Q: What does DFT-HSE06 give for C on O's site next to Si on Hf's site in monoclinic HfO2 [P21/c] (charge +1, spin 1/2, on the O site with 4 Hf at a mean 2.20 Å, about C1 symmetry, nucleus: Hf with 7 O at 2.02 to 2.30 Å, 3.19 Å from the atom with the most spin) (remark: this charge is never the stable one; the isotropic part lacks core polarization)?
A: The ¹⁷⁷Hf A-tensor eigenvalue of smallest magnitude is 13.4 MHz, the ¹⁷⁷Hf A-tensor eigenvalue of intermediate magnitude is 13.8 MHz and the largest-magnitude principal value of the ¹⁷⁷Hf hyperfine tensor is 16.9 MHz.